Q: What does GGA-PBEsol give for a (010) slab of ordered Cd₀.₄Hg₀.₆S₀.₆Se₀.₄ (Imm2) (4.2 Å film)?
A: The surface energy is 0.22 J/m².

Task: estimate the DD-RSH-CAM result for the point defect Cd_{In} in CrInSr₃O₆ (R-3c) (1 in 4) (remark: not the ground state).
Answer: net spin moment of the cell 11 μB

Task: estimate the HSE result for a slab model of the (10-10) surface of ZnRuLa (about 12 Å thick (on the ordered crystal's own axes)).
Answer: work function 2.82 eV

Q: What does HSE give for ordered Ge₀.₅₆₂₅Si₀.₄₃₇₅ (Cm)?
A: The calculated widest gap near the Fermi level is 1.074 eV and the calculated gap between filled and empty levels is 1.074 eV.